Computed values

compound; symmetry; case; theory; remark; result
wolframite-type gallium niobate; -; -; r2SCAN; doubtful; hole mass (harmonic mean over directions) 2.127 m_e
ZnLiCsF6; P312; -; PBEsol; -; bulk modulus 23 GPa
Al3Pt4W; P4/mmm; -; r2SCAN-L; -; formation energy -0.7 eV/atom
PdCoZr4; P4/mmm; -; HSE06; without LO-TO splitting; highest zone-center phonon frequency 226 cm-1
AuIrWV; Pmmm; -; r2SCAN; -; phonon-limited resistivity at 300 K 22 μΩ cm
PbSnHf4As6; I-42m; -; r2SCAN; without LO-TO splitting; highest zone-center phonon frequency 232 cm-1
IrAl3; P-3m1; -; HSE06; doubtful: it includes the strain energy of another functional's geometry; formation energy -0.4 eV/atom
ordered Hf0.75Zr0.25B; Cm; -; r2SCAN; -; volume 13 Å³/atom
TaNb2W3; Amm2; -; PBEsol; -; phonon-limited resistivity at 300 K 6 μΩ cm
ZrLuYP3; Cmcm; -; HISS; -; "density of states within about 0.4 eV of the Fermi level 0.209 states/eV per atom; energy of mixing from Y2ZrP3 and Lu2ZrP3 in the I4/mmm structure 2.799 meV/atom"
Mo2NbSiC4; P3m1; -; LAK; -; density of states within about 0.2 eV of the Fermi level 0.123 states/eV per atom
GaAl3N3As; P3m1; -; HSE12s; without LO-TO splitting; highest zone-center phonon frequency 748 cm-1
ordered Sn0.75Ge0.25Se2; P2/m; -; rVV10; -; "lattice constant a 6.736 Å; lattice constant b 3.892 Å; lattice constant c 11.93 Å; density 5.628 g/cm³; mean distance to the nearest neighbour 2.733 Å; β of the conventional cell 90.13 °"
Ni5CoPtFe; P4/mmm; -; HSE06; -; formation energy -0.2 eV/atom
BeNaP; P-6m2; -; RPA@r2SCAN; -; formation energy -0.6 eV/atom
MoSTe; Cm; +3% uniaxial strain along [010]; r2SCAN+D3(BJ); -; volume 22 Å³/atom